DFT results

crystal; case; functional; remark; initial-state indium 1s core-electron binding energy minus its mean value in the film without defects [eV]; initial-state In 1s core-level binding energy shift relative to the same atom in the defect-free structure [eV]
amorphous InGaZnO₄ generated with a cooling rate of 270 K/ps; "In atom (bonded to 6 O; 3.49 Å from the defect) at an O vacancy holding one H (charge +1; as H on metal; the missing O was bonded to 2 In and 1 Ga; nearest metals Ga at 1.9 Å, In at 2.1 Å, In at 2.5 Å, Ga at 3.5 Å and In at 3.5 Å)"; DFT (r2SCAN); "not checked against measurements; a learned potential made the glass; without the cell's charged background, about 0.2 eV higher per unit of positive charge; with the core hole its sign may differ"; -0.24; 0.01